Comparing methods with experiment: density

InBr3 (C2/m): calculated: r2SCAN+rVV10 4.76 g/cm³; r2SCAN+D3(BJ) 4.703 g/cm³; HSE06+D3 4.498 g/cm³; vdW-DF-cx 4.69 g/cm³; PBE+D3(BJ) 4.675 g/cm³ | measured: 4.75 g/cm³; 4.74 g/cm³ (298 K)
Ca3Al2As4 (C2/c): calculated: HSE06 3.6 g/cm³; r2SCAN+rVV10 3.66 g/cm³; GGA-PBEsol 3.7 g/cm³; r²SCAN 3.61 g/cm³ | measured: 3.71 g/cm³ (X-ray density, X-ray diffraction)
Hf2InC MAX phase: calculated: r2SCAN+rVV10 11.54 g/cm³; GGA-PBEsol 11.66 g/cm³; GGA-PBE 11.26 g/cm³; r²SCAN 11.42 g/cm³ | measured: 11.57 g/cm³ (theoretical density from lattice parameters)
Sm (P63/mmc): calculated: GGA-PBE 6.471 g/cm³ | measured: 7.353 g/cm³ (β, hcp, 723 K, phase stabilised by impurities)
MnB2 (P6/mmm): calculated: revTPSS 5.66 g/cm³; GGA-PBEsol 5.71 g/cm³ | measured: 5.34 g/cm³ (hexagonal, theoretical density); 5.3 g/cm³; 5.37 g/cm³ (X-ray density)
koettigite (Zn3(AsO4)2·8H2O): calculated: r2SCAN+rVV10 3.39 g/cm³ | measured: 3.31 g/cm³ (köttigite); 3.309 g/cm³ (köttigite, single crystal, 288 K, synthetic crystals)
FePS (P21/c): calculated: r2SCAN+rVV10 5.03 g/cm³; r²SCAN 5.058 g/cm³ | measured: 4.84 g/cm³ (arsenopyrite type, 298 K, X-ray density)
Zn(CN)2 (P-43m): calculated: HSE06 1.87 g/cm³; r2SCANh 1.91 g/cm³; r²SCAN 1.91 g/cm³ | measured: 1.852 g/cm³ (C3, cubic)